Relaxed structures from a DFT study of Al on In's site at the In core of the 90° Shockley partial in InP (F-43m)

They can include metastable forms and reference structures, such as a clean host or a free molecule. Learned potentials proposed many of the starting structures, and made any amorphous part.

The defect in the dipole's cell (AlIn287P288, charge +2), relaxed in r2SCAN:
576
Lattice="20.4103 -20.5032 0.021 22.9027 20.5032 -0.0398 0 0 16.707" pbc="T T T"
In 23.619 -16.657 0.015
In 18.699 -13.243 0.01
P 11.414 -10.674 0.025
In 8.969 -6.355 0.019
In 30.702 -6.427 0.018
P 30.783 -3.863 0.004
P 37.696 -3.93 -0.002
P 8.892 -3.781 0.02
In 3.972 -2.98 0.012
In 1.13 0.427 0.008
In 8.297 0.439 0.023
P 36.879 2.933 -0.007
P 17.413 6.435 -0.007
P 24.595 6.424 -0.01
P 31.88 6.358 0.039
In 34.305 7.244 -0.005
In 19.821 7.276 -0.013
In 27.02 7.271 -0.002
P 12.648 9.792 -0.018
P 19.832 9.825 -0.002
P 27.057 9.834 -0.006
In 15.042 10.631 0.026
In 22.232 10.691 -0.012
In 29.477 10.693 0.009
P 22.184 13.248 -0.016
P 29.457 13.262 -0.011
In 17.394 14.027 -0.007
In 24.589 14.104 -0.02
P 24.464 16.661 -0.035
In 19.643 17.493 -0.031
P 3.568 -0.439 0.075
In 31.866 3.779 0.111
P 15.007 13.175 0.084
In 33.187 -3.086 0.286
P 33.936 -0.616 0.901
P 36.009 -0.629 1.743
P 12.719 -3.742 1.943
In 11.516 0.654 1.868
In 12.659 -6.335 2.035
In 15.23 -3.002 2.043
P 30.05 -0.498 2.001
In 25.384 0.447 1.986
In 40.859 0.447 2.041
P 11.363 3.141 2.037
In 6.748 3.909 2.047
In 9.053 7.289 2.025
P 22.858 20.056 2.048
P 17.628 -17.509 2.091
In 20.038 -16.651 2.098
P 19.912 -14.097 2.096
P 27.078 -14.055 2.069
In 15.028 -13.273 2.101
In 22.316 -13.243 2.094
P 15.034 -10.691 2.097
P 22.285 -10.686 2.088
P 29.448 -10.677 2.07
In 31.856 -9.894 2.083
In 10.209 -9.779 2.118
In 17.462 -9.836 2.097
In 24.682 -9.822 2.087
P 31.845 -7.359 2.087
P 17.517 -7.264 2.099
P 24.72 -7.267 2.081
P 10.221 -7.188 2.109
In 19.946 -6.416 2.088
In 27.119 -6.42 2.08
P 20.098 -3.851 2.089
P 27.227 -3.863 2.069
P 5.238 -3.81 2.111
In 36.517 -3.142 2.101
In 22.527 -2.975 2.073
In 29.623 -3.038 2.089
In 7.657 -2.915 2.142
P 15.756 -0.457 2.099
P 22.936 -0.432 2.053
In 4.83 0.434 2.129
In 18.224 0.432 2.082
P 4.399 2.974 2.077
P 18.468 2.982 2.067
P 25.7 2.992 2.056
In 35.545 3.716 2.08
In 28.159 3.824 2.068
In 13.775 3.934 2.111
In 20.885 3.856 2.067
P 35.506 6.314 2.071
P 20.991 6.409 2.077
P 28.237 6.391 2.079
P 13.824 6.46 2.074
In 30.672 7.234 2.131
In 16.234 7.263 2.092
In 23.399 7.281 2.078
P 16.239 9.803 2.11
P 23.433 9.84 2.078
P 30.7 9.817 2.097
In 18.633 10.661 2.089
In 25.846 10.699 2.08
P 18.585 13.212 2.091
P 25.817 13.262 2.072
In 20.972 14.085 2.075
In 28.233 14.128 2.079
P 20.843 16.64 2.058
In 23.23 17.509 2.052
In 34.226 -6.537 2.219
P 7.324 -0.361 2.239
P 33.032 2.883 2.249
P 34.168 -4.001 2.407
In 32.353 0.415 2.648
P 12.311 -0.48 3.975
In 28.828 0.428 4.033
In 37.094 0.426 3.993
In 11.592 -2.976 4.115
P 26.44 -0.441 4.122
P 39.577 -0.437 4.06
In 1.157 0.431 4.15
P 36.852 2.969 4.149
In 39.292 3.836 4.133
In 24.491 3.856 4.144
P 10.244 6.52 4.129
P 24.447 16.651 4.144
In 19.644 17.526 4.134
P 21.232 -17.523 4.183
In 23.627 -16.661 4.189
P 16.275 -14.106 4.184
P 23.506 -14.109 4.181
In 18.696 -13.253 4.183
In 25.894 -13.246 4.178
P 11.417 -10.685 4.198
P 18.676 -10.691 4.179
P 25.853 -10.697 4.173
In 28.247 -9.867 4.164
In 13.831 -9.78 4.177
In 21.09 -9.837 4.177
P 21.14 -7.277 4.171
P 28.249 -7.328 4.168
P 13.855 -7.189 4.158
In 30.661 -6.59 4.182
In 16.305 -6.376 4.177
In 23.546 -6.408 4.168
In 9.017 -6.268 4.204
P 30.642 -4.068 4.161
P 23.686 -3.851 4.16
P 37.708 -3.902 4.202
P 16.415 -3.798 4.176
P 9.039 -3.655 4.214
In 3.947 -2.989 4.19
In 18.892 -2.983 4.165
In 26.092 -2.988 4.155
P 3.574 -0.443 4.171
P 19.297 -0.439 4.203
In 21.755 0.438 4.151
In 14.681 0.465 4.228
P 29.352 2.947 4.179
P 14.925 3 4.155
P 22.063 2.986 4.151
P 7.855 3.108 4.165
In 17.329 3.855 4.169
In 10.211 3.999 4.188
P 31.875 6.349 4.243
P 17.403 6.402 4.177
P 24.604 6.417 4.158
In 34.307 7.229 4.165
In 12.649 7.301 4.17
In 19.805 7.26 4.168
In 27.028 7.277 4.163
P 12.642 9.834 4.168
P 19.827 9.811 4.173
P 27.072 9.846 4.164
In 15.051 10.621 4.208
In 22.225 10.682 4.168
In 29.495 10.721 4.177
P 22.178 13.238 4.162
P 29.499 13.304 4.164
In 17.397 14.047 4.185
In 24.581 14.095 4.158
In 31.849 3.769 4.332
P 15.029 13.157 4.26
In 8.348 0.598 4.424
In 32.928 -3.124 4.486
P 32.254 -0.634 5.125
In 10.815 0.603 5.744
P 30.173 -0.632 5.943
P 36.129 -0.502 6.137
P 20.098 -3.851 6.242
In 29.585 -3.126 6.234
In 22.525 -2.979 6.246
P 22.923 -0.436 6.236
In 40.837 0.431 6.15
In 25.341 0.46 6.23
P 25.677 3.003 6.243
P 11.428 3.051 6.191
In 20.89 3.845 6.244
In 28.122 3.853 6.238
P 13.833 6.435 6.24
In 9.048 7.305 6.236
In 23.402 7.27 6.247
P 25.801 13.24 6.245
In 20.977 14.098 6.248
In 28.213 14.098 6.248
P 20.841 16.656 6.226
In 23.23 17.524 6.23
P 22.876 20.075 6.2
P 17.605 -17.521 6.264
In 20.022 -16.666 6.271
P 19.904 -14.109 6.272
P 27.076 -14.061 6.282
In 22.31 -13.255 6.272
In 15.07 -13.225 6.273
P 15.049 -10.654 6.264
P 22.278 -10.697 6.266
P 29.445 -10.661 6.261
In 31.852 -9.869 6.284
In 10.212 -9.78 6.286
In 17.476 -9.819 6.263
In 24.675 -9.832 6.261
P 17.525 -7.255 6.25
P 24.708 -7.279 6.259
P 31.846 -7.332 6.294
P 10.225 -7.19 6.288
In 27.11 -6.451 6.26
In 19.952 -6.41 6.254
In 12.663 -6.322 6.274
P 5.199 -3.851 6.273
P 27.191 -3.897 6.255
P 12.731 -3.73 6.289
In 36.511 -3.049 6.274
In 7.603 -2.934 6.29
In 15.233 -2.928 6.294
P 6.996 -0.44 6.343
In 4.624 0.425 6.313
In 18.096 0.435 6.301
P 4.371 2.98 6.269
P 18.479 2.975 6.252
In 35.64 3.841 6.279
In 6.732 3.896 6.282
In 13.807 3.894 6.258
P 20.995 6.402 6.252
P 28.225 6.412 6.259
P 35.555 6.402 6.256
In 16.232 7.261 6.272
In 30.659 7.26 6.307
P 16.243 9.804 6.294
P 23.431 9.828 6.253
P 30.696 9.834 6.272
In 18.638 10.656 6.263
In 25.843 10.681 6.253
P 18.597 13.205 6.263
In 34.238 -6.525 6.364
P 15.627 -0.383 6.412
P 33.218 2.939 6.43
P 34.193 -3.983 6.482
In 33.848 0.463 6.82
P 10.56 -0.44 8.088
P 26.636 -0.431 8.241
In 29.127 0.437 8.182
In 37.37 0.402 8.17
P 21.138 -7.267 8.346
P 13.886 -7.223 8.345
In 16.33 -6.406 8.345
In 23.547 -6.401 8.346
P 16.478 -3.847 8.333
P 23.693 -3.838 8.335
In 18.925 -2.993 8.339
In 26.101 -2.959 8.333
In 11.262 -2.913 8.281
P 19.35 -0.457 8.323
P 39.761 -0.452 8.284
In 21.76 0.443 8.314
P 36.88 2.933 8.347
P 7.925 2.979 8.334
P 22.068 2.989 8.334
P 29.386 2.978 8.305
P 14.999 3.099 8.338
In 39.295 3.849 8.327
In 10.27 3.914 8.284
In 17.375 3.908 8.343
In 24.488 3.868 8.333
P 24.595 6.421 8.342
P 10.249 6.455 8.303
In 34.305 7.245 8.348
In 12.646 7.27 8.327
In 19.835 7.289 8.344
P 12.647 9.805 8.336
P 27.051 9.826 8.347
In 22.239 10.698 8.342
P 29.439 13.244 8.344
P 22.185 13.253 8.338
In 17.396 14.031 8.347
In 24.59 14.106 8.335
P 24.459 16.662 8.32
In 19.646 17.495 8.323
P 21.218 -17.526 8.365
In 23.609 -16.659 8.375
P 16.28 -14.095 8.364
P 23.509 -14.101 8.364
In 18.7 -13.244 8.362
In 25.888 -13.201 8.358
P 11.415 -10.672 8.379
P 18.675 -10.682 8.354
P 25.872 -10.653 8.353
In 13.837 -9.801 8.361
In 21.089 -9.83 8.353
In 28.271 -9.811 8.35
P 28.302 -7.259 8.353
In 8.946 -6.375 8.378
In 30.703 -6.427 8.372
P 30.784 -3.862 8.358
P 37.698 -3.926 8.351
P 8.85 -3.817 8.385
In 3.965 -2.979 8.371
In 1.128 0.426 8.37
In 8.167 0.405 8.433
P 17.441 6.446 8.353
P 31.88 6.358 8.392
In 27.018 7.266 8.351
P 19.842 9.836 8.353
In 15.043 10.638 8.381
In 29.47 10.68 8.364
P 15.008 13.182 8.438
P 3.562 -0.438 8.45
In 31.865 3.779 8.463
In 33.188 -3.085 8.639
In 14.516 0.593 8.561
P 33.937 -0.615 9.254
In 12.033 0.622 9.87
P 36.01 -0.628 10.095
P 12.741 -3.686 10.313
In 25.398 0.449 10.329
P 17.627 -17.509 10.447
P 19.912 -14.097 10.449
P 27.082 -14.067 10.429
In 22.315 -13.242 10.449
P 15.035 -10.692 10.448
P 22.284 -10.685 10.441
P 29.447 -10.677 10.431
In 31.854 -9.889 10.438
In 17.463 -9.838 10.445
In 24.681 -9.819 10.441
P 31.845 -7.355 10.443
P 17.521 -7.269 10.44
P 24.719 -7.263 10.434
In 19.947 -6.417 10.436
In 27.117 -6.416 10.434
In 12.664 -6.283 10.401
P 20.103 -3.854 10.43
P 27.224 -3.858 10.422
In 22.528 -2.972 10.421
In 29.623 -3.037 10.441
In 15.275 -2.945 10.401
P 15.9 -0.456 10.448
P 30.046 -0.496 10.353
P 22.957 -0.432 10.383
In 18.273 0.429 10.438
In 40.863 0.447 10.4
P 4.392 2.971 10.434
P 18.507 2.981 10.425
P 25.706 2.996 10.409
P 11.42 3.069 10.366
In 35.545 3.716 10.433
In 28.163 3.827 10.422
In 6.75 3.89 10.399
In 20.904 3.86 10.426
In 13.779 3.968 10.384
P 35.506 6.314 10.424
P 21.004 6.413 10.432
P 28.24 6.394 10.433
P 13.842 6.492 10.428
In 9.056 7.288 10.387
In 16.247 7.279 10.436
In 23.407 7.285 10.433
P 23.437 9.843 10.433
In 18.639 10.671 10.442
In 25.848 10.7 10.435
P 18.589 13.22 10.445
P 25.815 13.262 10.427
In 20.976 14.09 10.429
In 28.23 14.128 10.435
P 20.844 16.645 10.413
In 23.231 17.512 10.409
P 22.863 20.059 10.416
In 20.037 -16.651 10.456
In 15.028 -13.274 10.453
In 10.214 -9.769 10.472
P 10.233 -7.178 10.46
P 5.231 -3.814 10.467
In 36.518 -3.141 10.455
In 7.646 -2.904 10.509
In 4.822 0.431 10.521
In 30.676 7.238 10.485
P 16.247 9.818 10.464
P 30.705 9.82 10.451
In 34.226 -6.535 10.573
P 33.031 2.884 10.602
P 7.292 -0.362 10.683
P 34.168 -3.999 10.761
In 32.352 0.415 11
P 12.238 -0.324 12.34
In 37.091 0.426 12.346
P 39.574 -0.438 12.414
In 28.828 0.43 12.387
P 14.928 2.98 12.448
In 10.232 3.948 12.446
P 21.234 -17.522 12.542
In 23.63 -16.661 12.544
P 16.275 -14.107 12.536
P 23.505 -14.108 12.537
In 18.695 -13.252 12.535
In 25.894 -13.246 12.527
P 18.676 -10.691 12.531
P 25.851 -10.696 12.527
In 28.245 -9.864 12.519
In 13.831 -9.779 12.526
In 21.089 -9.835 12.529
P 21.139 -7.275 12.523
P 28.247 -7.325 12.523
P 13.862 -7.189 12.505
In 30.659 -6.589 12.537
In 16.316 -6.395 12.524
In 23.544 -6.404 12.521
In 9.031 -6.247 12.549
P 30.64 -4.066 12.515
P 16.444 -3.828 12.517
P 23.685 -3.846 12.512
In 3.948 -2.99 12.546
In 18.912 -2.993 12.516
In 26.091 -2.982 12.509
In 11.615 -2.837 12.464
P 19.412 -0.462 12.524
P 26.439 -0.435 12.476
In 1.162 0.433 12.523
In 14.68 0.424 12.479
In 21.833 0.441 12.503
P 29.353 2.949 12.534
P 22.084 2.992 12.511
P 36.851 2.968 12.503
P 7.874 3.068 12.504
In 17.318 3.848 12.493
In 39.291 3.835 12.488
In 24.507 3.863 12.502
P 17.408 6.397 12.522
P 24.613 6.423 12.514
P 10.255 6.482 12.477
In 34.308 7.23 12.519
In 12.644 7.305 12.509
In 19.807 7.26 12.517
In 27.035 7.283 12.518
P 12.64 9.836 12.524
P 19.829 9.811 12.525
P 27.079 9.852 12.518
In 22.226 10.683 12.521
In 29.501 10.73 12.529
P 22.179 13.238 12.517
P 29.512 13.314 12.515
In 17.397 14.047 12.539
In 24.582 14.096 12.513
P 24.448 16.651 12.501
In 19.643 17.526 12.489
P 11.418 -10.683 12.551
P 37.708 -3.903 12.557
P 9.069 -3.638 12.56
P 3.579 -0.444 12.565
P 31.876 6.351 12.597
In 15.05 10.622 12.558
P 15.028 13.157 12.615
In 31.849 3.771 12.685
In 32.927 -3.123 12.84
In 8.508 0.577 12.818
P 32.251 -0.634 13.478
Al 10.942 0.686 14.039
P 30.171 -0.631 14.298
P 36.126 -0.503 14.49
In 40.829 0.432 14.505
P 11.393 2.972 14.499
In 13.757 3.869 14.491
P 17.605 -17.519 14.619
In 20.022 -16.664 14.626
P 19.901 -14.106 14.627
P 27.081 -14.062 14.629
In 22.307 -13.252 14.625
In 15.07 -13.228 14.625
P 15.051 -10.659 14.612
P 22.276 -10.694 14.621
P 29.447 -10.669 14.611
In 31.851 -9.87 14.638
In 10.215 -9.776 14.639
In 17.478 -9.826 14.618
In 24.672 -9.829 14.612
P 17.53 -7.262 14.607
P 24.705 -7.275 14.612
P 31.845 -7.334 14.649
P 10.232 -7.184 14.635
In 19.955 -6.415 14.611
In 27.107 -6.447 14.614
In 12.668 -6.321 14.615
P 20.107 -3.855 14.602
P 27.189 -3.894 14.609
P 5.214 -3.845 14.625
P 12.743 -3.727 14.611
In 29.583 -3.125 14.589
In 15.254 -3.008 14.633
In 22.533 -2.978 14.604
In 36.509 -3.049 14.628
In 7.624 -2.941 14.624
P 15.779 -0.466 14.596
P 22.945 -0.437 14.612
In 18.245 0.431 14.584
In 25.358 0.463 14.597
P 4.392 2.983 14.62
P 18.473 2.981 14.594
P 25.684 3.006 14.603
In 35.638 3.84 14.633
In 6.755 3.896 14.601
In 20.893 3.851 14.595
In 28.127 3.857 14.595
P 13.819 6.41 14.582
P 20.995 6.406 14.605
P 28.229 6.417 14.615
P 35.555 6.401 14.609
In 16.219 7.248 14.603
In 9.054 7.295 14.566
In 23.404 7.273 14.601
P 16.236 9.791 14.644
P 23.433 9.83 14.607
P 30.699 9.84 14.626
In 18.632 10.648 14.613
In 25.846 10.685 14.606
P 18.594 13.198 14.617
P 25.808 13.245 14.599
In 20.974 14.094 14.601
In 28.223 14.103 14.598
P 20.839 16.652 14.581
In 23.228 17.522 14.585
P 22.865 20.072 14.557
In 34.237 -6.526 14.718
P 7.077 -0.44 14.707
In 4.685 0.432 14.678
In 30.661 7.265 14.661
P 34.191 -3.984 14.836
P 33.217 2.938 14.784
In 33.846 0.463 15.174
P 10.862 -0.324 16.335
In 29.129 0.436 16.541
In 37.365 0.402 16.523
In 11.311 -2.893 16.605
P 39.753 -0.455 16.637
P 26.638 -0.432 16.61
In 10.259 3.919 16.577
P 10.251 6.451 16.644
P 21.226 -17.523 16.716
P 16.279 -14.094 16.718
P 23.509 -14.099 16.714
In 25.887 -13.198 16.7
P 18.674 -10.681 16.713
P 25.871 -10.651 16.702
In 13.84 -9.813 16.708
In 21.088 -9.829 16.709
In 28.271 -9.812 16.697
P 21.138 -7.267 16.705
P 28.302 -7.261 16.703
P 13.89 -7.236 16.684
In 16.334 -6.423 16.703
In 23.547 -6.402 16.703
P 16.484 -3.857 16.7
P 23.694 -3.84 16.695
In 18.936 -3.002 16.695
In 26.102 -2.96 16.691
P 19.343 -0.458 16.694
In 21.764 0.441 16.683
In 15.099 0.674 16.687
P 7.926 2.991 16.683
P 22.061 2.989 16.688
P 29.387 2.977 16.662
P 14.902 3.143 16.666
In 39.293 3.849 16.681
In 17.36 3.903 16.682
In 24.486 3.87 16.688
In 12.649 7.258 16.67
